DFT results

## the reaction CH3OH* → CH3* + OH* on Ir(211) precovered with 9.1 CO per nm², 1.09 nm² cell
rev-vdW-DF2 results
remark: not checked against measurements
reaction energy (each species adsorbed separately): 0.43 eV

## reaction Al(N(CH3)2)* + H* → Al* + HN(CH3)2* on Al/Cu-terminated θ-CuAl2(101)
rev-vdW-DF2 results
remark: this method puts whole depositions too far uphill
reaction energy (each species adsorbed separately): 0.20 eV

## reaction Rh(acac)(cod)* → Rh(acac)* + cod* on Rh(211), acac: acetylacetonate, cod: 1,5-cyclooctadiene
r²SCAN+rVV10//rev-vdW-DF2 results
remark: this method puts whole depositions too far uphill; the slab's lower magnetic state isn't used
reaction energy (each species adsorbed separately): -0.56 eV

## α-cristobalite SiO2(101) slab with 4.9 single Si–OH groups per square nanometer of surface, reaction O-AlMe2* + Me2NNH2 → O-AlMe(NHNMe2)* + CH4 (co-reactant's ligand exchange; following O-H* + AlMe3 → O-AlMe2* + CH4; the grafted Al is bonded to one O and one OH of the surface), calculated in a cell of 1.63 square nanometers
rev-vdW-DF2//r²SCAN+rVV10 results
remark: not checked against measurements
reaction energy (from the separated reactants to the separated products, at the best site found): -1.47 eV
reaction energy (from the separated reactants to the adsorbed products, before desorption): -0.98 eV